| Compound | System | Functional | Remark | Result |
|---|---|---|---|---|
| the gas-phase oxidative addition Ru(Me-amd)2(CO) + HCl → RuH(Me-amd)2Cl(CO) | Me-amd: N,N'-dimethylacetamidinate | PBE0-D3(BJ) on a saddle from the learned potential OrbMol-v2 | not checked against measurements; DFT didn't confirm this saddle | TS electronic energy relative to the isolated reactants (singlet surface, step 2 of 2) -38.9 kJ mol⁻¹ |
| the gas-phase addition MoOCl4 + BH3 → MoH(BH2O)Cl4 | - | ωB97M-V on a saddle from the learned potential OrbMol-v2 | not checked against measurements; DFT didn't confirm this saddle | TS electronic energy relative to the isolated reactants (singlet surface, step 2 of 2) -14.1 kJ mol⁻¹ |
| the gas-phase ligand exchange NbCl5 + Al(N(CH3)2)3 → Nb(N(CH3)2)Cl4 + Al(N(CH3)2)2Cl | - | PW6B95-D3(BJ) on a saddle from the learned potential OrbMol-v2 | not checked against measurements; DFT didn't confirm this saddle | TS electronic energy relative to the isolated reactants (singlet surface, step 2 of 2) -98.9 kJ mol⁻¹ |
| gas-phase silylation reaction IrCl(CO)₃ + Si₂H₆ → Ir(SiH₃)(CO)₃ + SiH₃Cl | - | PW6B95-D3(BJ) on a saddle from the learned potential OrbMol-v2 | not checked against measurements; DFT didn't confirm this saddle | singlet transition-state energy without ZPE relative to the free reactants 44.8 kJ mol⁻¹ |
| gas-phase ligand-exchange reaction Zn(C₂H₅)₂ + Al(CH₃)₃ → Zn(C₂H₅)(CH₃) + Al(C₂H₅)(CH₃)₂ | - | r2SCAN-D4 on a saddle from the learned potential OrbMol-v2 | not checked against measurements; DFT didn't confirm this saddle | singlet transition-state energy without ZPE relative to the free reactants -59.1 kJ mol⁻¹ |
| bimolecular gas-phase addition step Si₂H₆ + RuO₄ → RuO₂(SiH₃O)₂ | - | PW6B95-D3(BJ) on a saddle from the learned potential OrbMol-v2 | not checked against measurements; DFT didn't confirm this saddle | singlet transition-state energy without ZPE relative to the free reactants 51.0 kJ mol⁻¹ |
| the gas-phase addition VOCl3 + BH3 → VH(BH2O)Cl3 | - | r2SCAN-D4 on a saddle from the learned potential OrbMol-v2 | not checked against measurements; DFT didn't confirm this saddle | TS electronic energy relative to the isolated reactants (singlet surface, step 1 of 2) -37.0 kJ mol⁻¹ |
| vapor-phase oxidative addition (OA) step RuCl₂(CO)₂ + H₂ → RuH₂Cl₂(CO)₂ | - | PBE0-D3(BJ) on a saddle from the learned potential OrbMol-v2 | not checked against measurements; DFT didn't confirm this saddle | TS electronic energy relative to the isolated reactants (singlet surface, step 2 of 2) 2.7 kJ mol⁻¹ |
| gas-phase oxidative addition of N₂H₄ to Ru(tmm)(CO)₂ to give Ru(NH₂)₂(tmm)(CO)₂ | tmm: trimethylenemethane | PBE0-D3(BJ) on a saddle from the learned potential OrbMol-v2 | not checked against measurements; DFT didn't confirm this saddle | transition-state electronic energy relative to the separated reactants (triplet path) 198.9 kJ/mol |
| gas-phase ligand-exchange reaction In(CH₃)₃ + Zn(C₂H₅)₂ → In(C₂H₅)(CH₃)₂ + Zn(C₂H₅)(CH₃) | - | r2SCAN-D4 on a saddle from the learned potential OrbMol-v2 | not checked against measurements; DFT didn't confirm this saddle | singlet transition-state energy without ZPE relative to the free reactants -27.1 kJ mol⁻¹ |
| vapor-phase oxidative addition (OA) step MoBr₄ + SiH₄ → MoH(SiH₃)Br₄ | - | PW6B95-D3(BJ) on a saddle from the learned potential OrbMol-v2 | not checked against measurements; DFT didn't confirm this saddle | singlet transition-state energy without ZPE relative to the free reactants 86.5 kJ mol⁻¹ |
| the gas-phase ligand exchange WH2Cp2 + AlH3 → WH3Cp + AlH2Cp | - | ωB97M-V on a saddle from the learned potential OrbMol-v2 | not checked against measurements; DFT didn't confirm this saddle; strong spin-orbit coupling is left out | TS electronic energy relative to the isolated reactants (singlet surface, step 2 of 2) 38.4 kJ mol⁻¹ |
| gas-phase protolysis MoH2Cp2 + N2H4 → MoH(NH2NH)Cp2 + H2 | - | PBE0-D3(BJ) on a saddle from the learned potential OrbMol-v2 | not checked against measurements; DFT didn't confirm this saddle | TS electronic energy relative to the isolated reactants (singlet surface, step 2 of 2) 222.8 kJ mol⁻¹ |
| gas-phase formation of Hf(CH₃O)₃Cl and CH₃OH from Hf(CH₃O)₄ and HCl by protonolysis | - | PW6B95-D3(BJ) on a saddle from the learned potential OrbMol-v2 | not checked against measurements; DFT didn't confirm this saddle | singlet transition-state energy without ZPE relative to the free reactants -24.3 kJ mol⁻¹ |
| gas-phase oxidative addition IrCp(CO) + Si2H6 → Ir(SiH3)2Cp(CO) | - | r2SCAN-D4 on a saddle from the learned potential OrbMol-v2 | not checked against measurements; DFT didn't confirm this saddle; strong spin-orbit coupling is left out | transition-state electronic energy relative to the separated reactants (triplet path) -26.5 kJ/mol |
| gas-phase ligand-exchange reaction NbF₅ + SiH₃N(CH₃)₂ → Nb(N(CH₃)₂)F₄ + SiH₃F | - | PW6B95-D3(BJ) on a saddle from the learned potential OrbMol-v2 | not checked against measurements; DFT didn't confirm this saddle | singlet transition-state energy without ZPE relative to the free reactants -27.4 kJ mol⁻¹ |
| the gas-phase oxidative addition TaHCp2 + H2 → TaH3Cp2 | - | ωB97M-V on a saddle from the learned potential OrbMol-v2 | not checked against measurements; DFT didn't confirm this saddle; strong spin-orbit coupling is left out | transition-state electronic energy relative to the separated reactants (triplet path) 264.0 kJ/mol |
| gas-phase insertion reaction of SiF₂ with ScCl₃ giving Sc(SiClF₂)Cl₂ | - | ωB97M-V on a saddle from the learned potential OrbMol-v2 | not checked against measurements; DFT didn't confirm this saddle | TS electronic energy relative to the isolated reactants (singlet surface, step 2 of 2) -93.2 kJ mol⁻¹ |
| gas-phase ligand-exchange reaction RhCl(CO)₂ + Zn(C₂H₅)₂ → Rh(C₂H₅)(CO)₂ + Zn(C₂H₅)Cl | - | PW6B95-D3(BJ) on a saddle from the learned potential OrbMol-v2 | not checked against measurements; DFT didn't confirm this saddle | TS electronic energy relative to the isolated reactants (singlet surface, step 2 of 2) -166.3 kJ mol⁻¹ |
| the gas-phase protolysis PtCl2(CO)2 + CH3OH → Pt(CH3O)Cl(CO)2 + HCl | - | r2SCAN-D4 on a saddle from the learned potential OrbMol-v2 | not checked against measurements; DFT didn't confirm this saddle | TS electronic energy relative to the isolated reactants (singlet surface, step 2 of 2) 72.3 kJ mol⁻¹ |
| gas-phase reaction Si(CH3)2(N(CH3)2)2 + Si(NH2)4 → Si(CH3)2(NH2)(N(CH3)2) + Si(NH2)3(N(CH3)2) | second reactant: a molecular model of an amino group; surface modeled: silicon nitride | ωB97M-V on a saddle from the learned potential OrbMol-v2 | not checked against measurements; DFT didn't confirm this saddle | TS electronic energy relative to the isolated reactants (singlet surface, step 2 of 2) 92.9 kJ mol⁻¹ |
| the gas-phase oxidative addition CuCl + SiH4 → CuH(SiH3)Cl | - | PBE0-D3(BJ) on a saddle from the learned potential OrbMol-v2 | not checked against measurements; DFT didn't confirm this saddle | transition-state electronic energy relative to the separated reactants (triplet path) 294.4 kJ/mol |
| gas-phase conversion of Cu(acac) to CuH₂(acac) by oxidative addition of H₂ | acac: acetylacetonate | r2SCAN-D4 on a saddle from the learned potential OrbMol-v2 | not checked against measurements; DFT didn't confirm this saddle | transition-state electronic energy relative to the separated reactants (triplet path, step 1 of 2) 194.8 kJ/mol; transition-state electronic energy relative to the separated reactants (triplet path, step 2 of 2) 228.7 kJ/mol |
| the gas-phase ligand exchange InCp + AlCl3 → InCl + AlCpCl2 | - | PW6B95-D3(BJ) on a saddle from the learned potential OrbMol-v2 | not checked against measurements; DFT didn't confirm this saddle | TS electronic energy relative to the isolated reactants (singlet surface, step 1 of 2) -83.5 kJ mol⁻¹ |
| homogeneous gas reaction SiH₃N(CH₃)₂ + Cl → SiH₂N(CH₃)₂ + HCl (abstraction by Cl) | - | PW6B95-D3(BJ) on a saddle from the learned potential OrbMol-v2 | not checked against measurements; DFT didn't confirm this saddle | TS electronic energy relative to isolated reactants (doublet surface) -12.3 kJ mol⁻¹ |
| gas-phase ligand exchange MoO2Br2 + Al(N(CH3)2)3 → MoO2(N(CH3)2)Br + Al(N(CH3)2)2Br | - | PBE0-D3(BJ) on a saddle from the learned potential OrbMol-v2 | not checked against measurements; DFT didn't confirm this saddle | TS electronic energy relative to the isolated reactants (singlet surface, step 2 of 2) -109.2 kJ mol⁻¹ |
| gas-phase reaction RuO4 + Si(NH2)(OSiH3)3 → RuO3(OSi(OSiH3)3)(NH2) | second reactant: a molecular model of an amino group on oxide; surface modeled: silicon oxynitride | r2SCAN-D4 on a saddle from the learned potential OrbMol-v2 | not checked against measurements; DFT didn't confirm this saddle | TS electronic energy relative to the isolated reactants (singlet surface, step 1 of 2) 4.8 kJ mol⁻¹ |
| gas-phase silylation reaction RhCl₃ + Si₂H₆ → Rh(SiH₃)Cl₂ + SiH₃Cl | - | r2SCAN-D4 on a saddle from the learned potential OrbMol-v2 | not checked against measurements; DFT didn't confirm this saddle; a ground state's spin is unsure | transition-state electronic energy relative to the separated reactants (triplet path) -89.2 kJ/mol |
| gas-phase insertion reaction of SiF₂ with Al(CH₃)₂Cl giving Al(SiF₂CH₃)(CH₃)Cl | - | PBE0-D3(BJ) on a saddle from the learned potential OrbMol-v2 | not checked against measurements; DFT didn't confirm this saddle | singlet transition-state energy without ZPE relative to the free reactants -41.8 kJ mol⁻¹ |
| the gas-phase ligand exchange Ru(Me-amd)2(CO)2 + AlH3 → RuH(Me-amd)(CO)2 + AlH2(Me-amd) | Me-amd: N,N'-dimethylacetamidinate | PW6B95-D3(BJ) on a saddle from the learned potential OrbMol-v2 | not checked against measurements; DFT didn't confirm this saddle | TS electronic energy relative to the isolated reactants (singlet surface, step 2 of 2) -214.1 kJ mol⁻¹ |
| the gas-phase ligand exchange MoH2Cp2 + Al(CH3)3 → MoH2(CH3)Cp + Al(CH3)2Cp | - | r2SCAN-D4 on a saddle from the learned potential OrbMol-v2 | not checked against measurements; DFT didn't confirm this saddle | TS electronic energy relative to the isolated reactants (singlet surface, step 1 of 2) 197.1 kJ mol⁻¹ |
| bimolecular gas-phase addition step CH₃OH + MoO₂F₂ → Mo(OHCH₂O)(OH)F₂ | - | ωB97M-V on a saddle from the learned potential OrbMol-v2 | not checked against measurements; DFT didn't confirm this saddle | singlet transition-state energy without ZPE relative to the free reactants 275.9 kJ mol⁻¹ |